Calculated properties

ZrVSn intermetallic (I4/mmm) | PBEsol (remark: without LO-TO splitting) | ω_max(Γ): 268 1/cm